Simulation summary

| Crystal | Case | Method | Remark | log10 of the defect diffusion coefficient along [0-11] in cm²/s at 300 °C |
|---|---|---|---|---|
| Ni adatom on Si-terminated fluorite NiSi2(311) | unreconstructed surface, lowest-energy termination | PBEsol + transition-state theory with r2SCAN vibrations | the same calculation in r2SCAN missed its lab check on pure metals' adatoms; its lowest form is Ni on Si's site plus Si adatom; a lower path may exist; a lower form of the defect may exist; this ideal face wouldn't be stable in equilibrium | -8.4 |